Calculated properties

Task: estimate the ωB97X-D3(BJ) result for the proton-transfer transition state of the gas-phase ligand exchange TiI₄ + CH₃C(O)OH → Ti(CH₃C(O)O)I3 + HI (singlet path).
Answer: d(Ti–I) of the breaking bond 3.01 Å, Mayer bond order for the Ti-I bond being cleaved 0.44, d(H–O) of the breaking bond 1.67 Å, Mayer bond order for the H-O bond being cleaved 0.12, forming Ti–O bond length 1.82 Å and Mayer bond order (MBO) of the Ti–O bond being formed 0.85

Q: What does ωB97X-D3(BJ) give for the reactant complex of the gas-phase ligand exchange TiH2I2 + BH3 → TiH3I + BH2I (singlet)?
A: The titanium–iodine distance for the bond that the reaction cleaves is 2.51 Å, the Mayer bond order (MBO) of the Ti–I bond cleaved during the reaction is 1.27, the boron–hydrogen distance for the bond that the reaction cleaves is 1.28 Å, the Mayer bond order (MBO) of the B–H bond cleaved during the reaction is 0.63, the d(Ti–H) for the bond formed by the reaction is 1.88 Å and the Ti–H Mayer BO (bond made in the reaction) is 0.34.